Computed values

At the r2SCAN level, NiCu4Zn intermetallic [Pmma, No. 51] shows a magnetic moment of 0.00 μB/atom.

According to r2SCAN+rVV10, GeTa4Te4 [Pbam] has a magnetic moment of 0.00 μB/atom.

At the r2SCAN+rVV10 level, Sn3I4Br2 [Fddd] shows a magnetic moment of 0.00 μB/atom.

According to r2SCAN, titanium niobium oxide (Ti2NbO3) [P4/mmm, No. 123] (remark: the magnetic order is undecided) has a magnetic moment of 0.05 μB/atom.